compound  space group  experimental value  method  result
Ac2O2Se  I4/mmm  -  DFT (PBE)  E_f -3.0 eV/atom
Fe3V  Immm, No. 71  -  DFT (r2SCAN)  atomic volume 12 Å^3/atom
ordered CaGe0.5Si0.5N2  Cm, No. 8  -  r²SCANh  theoretical smallest direct gap 3.53 eV; ρ_calc 3.94 g/cm³
Pt2AgO5  C2/c, No. 15  -  DFT (r2SCAN)  theoretical band gap 0.0 eV
YScH4Cl2  Pm  -  r²SCAN+rVV10  theoretical smallest direct gap 3.05 eV
barium sulfide  P63/mmc, No. 194  BaS (Fm-3m): formation enthalpy = -460 kJ/mol (298 K)  r²SCAN+rVV10  E_f -2.4 eV/atom
Zn3MnS4  P3m1  -  DFT (r2SCAN)  bulk modulus 73 GPa
CrSc2Rb3O6  R-3m, No. 166  -  DFT (PBEsol)  ρ_calc 4.97 g/cm³
calcium hafnate  R3c, No. 161  -  PBEsol, harmonic  lowest zone-centre optic phonon wavenumber calculated with PBEsol (negative when imaginary) 159 1/cm; highest zone-centre vibrational frequency in PBEsol neglecting LO–TO splitting 782 1/cm; PBEsol-calculated frequency of the lowest-lying cell-doubling phonon (negative for an unstable mode) 81 1/cm; largest imaginary phonon frequency from PBEsol (shown as negative, 0 if none) 0 1/cm; highest phonon frequency calculated with PBEsol 782 1/cm; ⟨ω_ph⟩ from PBEsol 320 1/cm
AgBaSi  Immm, No. 71  -  DFT (r2SCAN)  modulus of rigidity (G) 18 GPa; elastic modulus (E) 48 GPa
ZnBa2N2  I4/mmm, No. 139  -  a fit to the RPA's screening (on r²SCAN's bands)  range-separation parameter 1.25 Å⁻¹
K2Mn(SO4)2·2H2O  P-1, No. 2  -  r²SCAN+U  ρ_calc 2.66 g/cm³; ΔE vs. competing phases -3 meV per atom